Crystal & Symmetry & Case & Method & Result & experimental value \\
\hline
Pd$_5$Tl$_3$Se$_2$ & I4/mmm, no. 139 & - & r2SCAN+rVV10 & net spin moment 0.00 μ_B/atom & - \\
Sc2(CN2)3 & C2/m & gap: own, wavelength: 589, thickness: 500 & r2SCAN & calculated offset of the absorption edge above E$_g$ 0.32 eV; calculated E$_P$ at the smallest direct gap 0.59 eV; polarization anisotropy of the absorption onset 0.16 eV; α(589 nm) 0.00 per μm; theoretical maximum solar cell efficiency for a film 500 nm thick 1.3 %; 589 nm refractive index 2.30 & - \\
LiTiPd$_2$ & Fm$\bar{3}$m, no. 225 & - & PBEsol & formation enthalpy -0.51 eV/atom & - \\
Cs3AuTe2 & Cmcm & element: Cs & a learned potential, harmonic, on a structure that the potential relaxed and DFT didn't & minimum optical mode frequency at Γ from a machine-learning force field (MLFF, imaginary modes negative) -5 cm-1; ML-potential frequency of the top Gamma-point phonon excluding the LO shift 210 cm-1; phonon ω$_{min}$ over cell-doubling q (ML potential, < 0 if imaginary) -10 cm-1; MLIP minimum phonon frequency ω$_{min}$ (negative if imaginary, otherwise 0) -10 cm-1; maximum phonon frequency (machine-learning potential) 214 cm-1 & - \\
CaFe2O4-type BaHo$_2$O$_4$ & - & - & r2SCAN & incompressibility 131 GPa & - \\
MoS3 & P-1 & - & HSE06 & calculated direct band gap 1.62 eV & - \\
Pd2CuSb & Fm-3m & - & r2SCAN & cell volume per atom 15.7 Å³/atom & - \\
Ga$_8$P$_6$Se$_2$S & C222$_1$, no. 20 & - & HSE06 & net spin moment 0.00 μ_B/atom & - \\
Ag$_2$SbTe$_3$ & P$\bar{3}$m1, no. 164 & - & r2SCAN+rVV10 & volumetric mass density 7.52 g/cm^3; decomposition energy (negative if stable) 29 meV atom⁻¹; energy of cohesion 2.84 eV/atom; density of states at the Fermi level 0.54 per eV per atom & - \\
NaCu$_2$P$_2$ & I4/mmm, no. 139 & - & PBEsol & smallest principal value of the phonon-limited resistivity tensor at 300 K 8.28 μΩ cm; resistivity anisotropy ρ$_{max}$/ρ$_{min}$ 1.39; resistivity due to phonon scattering at 77 K, calculated with Ziman's formula 1.40 μΩ cm; phonon-limited TCR at 300 K 0.38 % per K; Drude scattering time τ at 300 K 22.3 fs; Drude plasma frequency ω$_p$ from PBEsol 4.65 eV & - \\
Sc$_2$Mg$_6$SnC & P3m1, no. 156 & - & r2SCAN & cell volume per atom 21.5 Å³/atom & - \\
Cu9Ga13S24 & P-4 & - & a calculation of effective masses (r2SCAN on HSE06+D3's structure, without spin-orbit coupling) & effective hole mass m$_h$* along the direction of smallest mass 1.88 m_e; maximum eigenvalue of the hole effective-mass tensor 12.58 m_e; smallest vertical gap to the next band up among states near the conduction band edge 0.33 eV; smallest energy separation to the next band among states near the valence band maximum 0.01 eV & - \\
Li$_2$Ti$_3$CuBi$_3$ & P6$_3$/mcm, no. 193 & - & r2SCAN+rVV10 & formation enthalpy -0.27 eV/atom & - \\
Cs2Tl2V2O7 & P-3m1 & - & r2SCAN & m*$_{DOS}$,e 3.72 m_e; minimum directional electron effective mass 1.09 m_e; maximum directional electron effective mass 42.26 m_e; interband spacing to the next-higher band at the electron band edge 0.00 eV; m*$_{DOS}$,h 0.78 m_e; effective hole mass m$_h$* along the direction of smallest mass 0.59 m_e & - \\
tetragonal Y$_2$Ge$_2$O$_7$ & - & - & HSE06 & net spin moment 0.00 μ_B/atom & - \\
BeCH$_4$Br$_2$ & Pbcm, no. 57 & - & r2SCAN+D3 & cell volume per atom 15.6 Å³/atom & - \\
NaRu$_2$P$_2$ & I4/mmm, no. 139 & - & r2SCAN & net spin moment 0.00 μ_B/atom & - \\
Cs$_2$O & Fm$\bar{3}$m, no. 225 & - & r2SCAN & volumetric mass density 5.04 g/cm^3; decomposition energy (negative if stable) 76 meV atom⁻¹; energy of cohesion 2.44 eV/atom & Cs2O (CdCl2 type, R-3m): density = 4.69 g/cm³ (pycnometric); Cs2O (R-3m): cohesive energy = 2.47 eV per atom (atomization enthalpy at 298 K, from measured heats, thermochemical cycle) \\
NaDyTi2O6 & P21/m & - & r2SCAN & volumetric mass density 5.73 g/cm^3; decomposition energy (negative if stable) 26 meV atom⁻¹ & - \\
Cu$_2$CoRhO$_4$ & R$\bar{3}$m, no. 166 & - & DD-r2SCANH with spin-orbit coupling & excess of the smallest direct bandgap over the fundamental bandgap at the DD-r2SCANH level 0.49 eV & - \\
ScBO$_3$ & C2/c, no. 15 & - & r2SCAN & high-frequency dielectric constant 3.83; minimum optical vibrational frequency 21 cm-1; max. Gamma-point phonon frequency (incl. LO/TO splitting) 1247 cm-1 & - \\
K$_2$Zn$_3$SiAs$_4$ & C222, no. 21 & - & GW (G0W0@r2SCAN) & calculated bandgap energy 1.22 eV & - \\
defect pyrochlore TlNbO$_3$ & - & - & HSE06 & calculated direct band gap 2.02 eV & - \\
CuAsO$_3$ & R3c, no. 161 & non-spin-polarized & r2SCAN & cell volume per atom 11.0 Å³/atom & - \\
AlVO4 & F-43m & - & PBE0 & formation enthalpy -2.76 eV/atom & - \\
Zr$_3$Cd & P4/mmm, no. 123 & non-spin-polarized & r2SCAN & volumetric mass density 7.10 g/cm^3; density of states at the Fermi level 0.915 per eV per atom & - \\
ScPt2Ga & P63/mmc & - & PBEsol & smallest principal value of the phonon-limited resistivity tensor at 300 K 21.82 μΩ cm; resistivity anisotropy ρ$_{max}$/ρ$_{min}$ 1.82; resistivity due to phonon scattering at 77 K, calculated with Ziman's formula 4.60 μΩ cm; phonon-limited TCR at 300 K 0.35 % per K; Drude scattering time τ at 300 K 8.6 fs; Drude plasma frequency ω$_p$ from PBEsol 4.71 eV & - \\
PbPtO2 & Imma & - & HSE06 & cell volume per atom 15.4 Å³/atom & - \\
Na$_3$NXe & Pm$\bar{3}$m, no. 221 & - & HSE06 & calculated direct band gap 0.68 eV & - \\
AcP & Fm$\bar{3}$m, no. 225 & - & r2SCAN+rVV10 & volumetric mass density 6.88 g/cm^3; decomposition energy (negative if stable) -246 meV atom⁻¹; energy of cohesion 5.44 eV/atom & - \\
TaO(AsO4) & P212121 & - & r2SCAN & net spin moment 0.00 μ_B/atom & - \\
LuNiAs & F$\bar{4}$3m, no. 216 & - & r2SCAN+rVV10 & formation enthalpy -1.03 eV/atom & - \\